{"formula": "bare Ir(111)", "case": "surface Ir atom (bonded to 9 Ir, and to Cl of the adsorbate; level with the adsorbate-free surface's top heavy atom; one of 3 alike) beside the adsorbed product of the step MoO2Cl2 → MoO2Cl* + Cl*, coverage 0.98 per nm²", "xc": "r2SCAN on r2SCAN+rVV10 geometries", "remark": "the product may have lower forms", "net Bader charge of the iridium atom in the ground state [e]": 0.06, "Bader charge of Ir with the core hole (hole charge included) [e]": -0.10, "peak-to-peak variation of the initial-state iridium 4f7/2 shift among like atoms [eV]": 0.10}